Calculated properties

Crystal	Space group	System	Functional	Remark	Result
gas-phase reaction Ir(EtCp)(cod) → Ir(cyclo[C(CH2)CHCHCHCH])(cod) + CH3	-	cod: 1,5-cyclooctadiene	ωB97M(2)//PBE0-D3(BJ)	not checked against measurements	reaction enthalpy at 298 K 344.8 kJ/mol
CCHCHCCCH₂CH₂CO* → CH₂CH₂CCCHCHC* + CO* on Ir(211)	-	-	r2SCAN+rVV10//rev-vdW-DF2	the same calculation in rev-vdW-DF2 missed its lab check	activation barrier from the adsorbed reactant 0.88 eV
gas-phase reaction V(SiH₃)Cl₃⁻ → V(SiH₃)Cl₂ + Cl⁻	-	-	ωB97M-V//ωB97X-D3(BJ)	not checked against measurements; unsure, as CCSD(T) disagrees	dissociation energy at 0 K 3.42 eV
cyclo[C(CHCH)CHCHCHCH](ads) on Ni(111)	-	-	rev-vdW-DF2	this method missed its lab check	formation energy (against CH4(g) and H2(g)) 6.33 eV
gas-phase SiCl₂I₂ fragmenting into SiClI₂ and atomic chlorine	-	-	CCSD(T)//ωB97X-D3(BJ)	not checked against measurements	bond dissociation energy at 0 K 4.40 eV
bare α-Al2O3(0001)	-	surface Al atom (bonded to 3 O, and to C of the adsorbate; 0.6 Å above the adsorbate-free surface's top heavy atom; one of 2 alike) beside reacted AlEt3 (split into C2H5Al (on O) and 2 × C2H5 (on Al)), coverage 0.73 per nm²	r2SCAN ΔSCF on r2SCAN+rVV10 geometries	its lab check passed, but had no case like this; its calibration, in a metal, may not carry over; other products may be lower	core-level Al 2p3/2 binding energy (from the vacuum level of the adsorbate-free surface, calibrated to one measured line) 77.45 eV
GeS₂ (amorphous)	-	one Ar atom, at one cell's bottleneck, centred 2.34 Å from the nearest atom of the undisturbed glass, closest contact Ar to S 3.11 Å	rev-vdW-DF2 on r2SCAN+rVV10 geometries	not checked against measurements; a learned potential made the glass; what the saddle joins is unconfirmed; the barrier is only a lower bound for its path	barrier to permeation (highest point of the easiest path through the glass, relative to the free gas) 0.59 eV; barrier to diffusion (highest point of the easiest path through the glass, relative to the lowest site) 0.76 eV
tetragonal (P42/nmc) Hf0.5Zr0.5O2 with Sc on 6.25% of the cation sites and compensating vacancies on 1.56% of the O sites	-	stress-free, one quasi-random Hf15Zr15Sc2O63 cell	r2SCAN+rVV10	-	mean Born effective charge of Sc 3.96 e; mean Born effective charge of Hf 5.29 e; mean Born effective charge of Zr 5.39 e; mean Born effective charge of O -2.67 e
Mo2C	Pbcn	Cu migration by the vacancy mechanism, on Mo's site, paired with a vacancy of Mo, axes a < c < b	RPBE on r2SCAN geometries	not checked against measurements; activation energies built on it missed their lab check	migration barrier (along [001]) 2.77 eV; upper bound on the migration barrier (within the (010) plane) 2.78 eV; upper bound on the migration barrier (in all three dimensions) 2.93 eV; top of the highest hop in which the guest moves (above the lowest guest-vacancy pair) 0.96 eV
(111)-oriented polar orthorhombic ZrO₂ (space group Pca2_1) between short-circuited nitrogen-terminated WN(0001) electrodes	-	6 cation planes thick, NiAs-type WN strained to fit the film, abrupt single-domain model, polarization counted from cubic fluorite	PBEsol on r2SCAN+rVV10 geometries	the same calculation in HSE06 missed its lab check; an electrode reconstructed	electron barrier (interface that the polarization points away from) 3.15 eV; electron barrier (interface that the polarization points toward) 2.34 eV; hole barrier (interface that the polarization points away from) 0.58 eV; hole barrier (interface that the polarization points toward) 1.39 eV
rutile MgF₂	-	Zr incorporated on the Mg sublattice	DD-RSH-CAM	-	distance from the Zr atom to its nearest neighbour, F (charge +2) 2.00 Å; displacement of the Zr atom from the lattice site (charge +2) 0.01 Å; distance from the Zr atom to its nearest neighbour, F (charge +1) 2.05 Å; displacement of the Zr atom from the lattice site (charge +1) 0.01 Å; distance from the Zr atom to its nearest neighbour, F (charge 0) 2.17 Å; displacement of the Zr atom from the lattice site (charge 0) 0.01 Å
the reaction Al(CH3CH(CH3)O)(C2H5)2* → Al(CH3CH(CH3)O)(C2H5)* + C2H5* on Al-terminated γ-TiAl(110)	-	-	r2SCAN+rVV10//rev-vdW-DF2	the same calculation in rev-vdW-DF2 missed its lab check; the slab's lower magnetic state isn't used	activation barrier from the adsorbed reactant 0.07 eV; energy of the transition state relative to the gas-phase reactant -2.22 eV
gaseous NiF⁻	-	triplet, anion of: nickel monofluoride	ωB97M-V//ωB97X-D3(BJ)	the singlet is spin-contaminated, so the true gap is probably about twice this; a ground state's spin is unsure; an electronic state is unsure	electronic energy of the singlet relative to the triplet 0.30 eV
step in which adsorbed Ta(CH₃)₃Cl and adsorbed AlH(CH₃)₂Cl react to give adsorbed Ta(CH₃)₄Cl and adsorbed AlH(CH₃)Cl on Al-terminated Al₃Ta(110)	-	-	rev-vdW-DF2	close to its periodic image, so may depend on the cell's size	Al-C distance in the transition state (breaking bond) 3.21 Å; Ta-C distance in the transition state (forming bond) 3.27 Å; magnitude of the transition state's imaginary frequency (rigid slab) 87 cm-1; net Bader charge on the adsorbate in the transition state -2.62 e; zero-point correction to the forward barrier 0.03 eV
the reaction MoOI3* → MoI3* + O* on Si-terminated hexagonal MoSi2(10-11)	-	-	harmonic transition-state theory on rev-vdW-DF2	this method missed its lab check on barriers; the surface itself rearranges; the saddle has no imaginary mode on a rigid slab	log10 of the forward rate constant in s⁻¹ (200 °C) 5.6; log10 of the forward rate constant in s⁻¹ (300 °C) 6.8; log10 of the forward rate constant in s⁻¹ (400 °C) 7.7; log10 of the backward rate constant in s⁻¹ (300 °C, per site at unit coverages) 5.8
pristine NiAl (110) facet	-	N atom (bonded to 2 C and Hf, and to Al of the surface; one of 2 alike) of intact adsorbed Hf(NMe2)4, coverage 1.08 per nm²	r2SCAN on r2SCAN+rVV10 geometries	-	Bader charge of N (ground state) -1.44 e; Bader charge of N (with the core hole, counting its charge) -1.30 e; adsorbate's gain of Bader electrons with the core hole (which overstates the charge transfer) 0.46
P on Se's site in free-standing monolayer 1T-ZrSe2	-	-	HSE	a shallow level, mostly set by the cell's size; depends on the cell's size; one charge is never the lowest in HSE06 (negative U); such values missed their lab check	transition level above valence band (0/-1) 0.20 eV; transition level below conduction band (0/-1) 1.00 eV; transition level relative to the vacuum level (0/-1) -5.98 eV
polar Pca2₁ phase of ZrO₂ with 18.8 cat.% Ti	-	stress-free, one quasi-random Zr26Ti6O64 cell	r2SCAN+rVV10	-	density 5.760 g/cm³; effective polar phonon frequency 265 cm-1
pristine platinum (111) surface	-	one impact of a neutral 6.8 eV Xe atom, incident at 30° from the normal, on a line that passes 1.00 Å from Pt at the top and 1.90 Å from Pt at the top, slab at 0 K	r2SCAN molecular dynamics	not checked against measurements; one trajectory, not a mean	number of the slab's bonds left broken 0.00
quartz (SiO₂)	P3₂21	H in an interstitial position complexed with F incorporated on the O sublattice, charge 0, C1 symmetry, local vibrational mode: the highest of 4, mainly a stretch of Si-H	PBEsol at r2SCAN's lattice	-	harmonic wavenumber 2409 cm-1
β-Mo₂N(001) surface reaction Mo(NH₂)F₄(ad) + H(ad) → Mo(NH₂)F₃(ad) + HF(ad) (Mo/N termination)	-	-	harmonic transition-state theory on RPBE//rev-vdW-DF2	the barrier may be too low, as DFT didn't follow the whole path	log10 of the forward rate constant in s⁻¹ (200 °C, per site at unit coverages) -7.2; log10 of the forward rate constant in s⁻¹ (300 °C, per site at unit coverages) -3.5; log10 of the forward rate constant in s⁻¹ (400 °C, per site at unit coverages) -0.8; log10 of the backward rate constant in s⁻¹ (300 °C, per site at unit coverages) 6.1
polar Pca2₁ phase of HfO₂ with 6.25 cat.% Si	-	(001) film at +1% biaxial strain, one quasi-random Hf30Si2O64 cell, lowest unconstrained path found for polarization reversal in 32 formula units	HSE06 on r2SCAN+rVV10 geometries	the polar phase is strongly distorted	computed band gap (at the transition state) 6.13 eV
InP	F4̄3m	in biaxial tension in (111), equal strains in the plane, free along its normal	r²SCAN	-	strain energy (at 12% biaxial strain) 257.7 meV/atom; strain energy (at 14% biaxial strain) 333.3 meV/atom; strain energy (at 16% biaxial strain) 413.4 meV/atom; strain energy (at 18% biaxial strain) 496.5 meV/atom; strain energy (at 20% biaxial strain) 581.6 meV/atom; strain energy (at 22% biaxial strain) 667.5 meV/atom
gaseous Mo(OEt)⁺	-	quintet, cation of: ethoxomolybdenum	ωB97X-D3(BJ)	-	Hirshfeld charge on the Mo atom 0.92 e; Hirshfeld charge on the ethoxo ligand 0.08 e; Hirshfeld spin population on the Mo atom 3.91; Hirshfeld spin population on the ethoxo ligand 0.09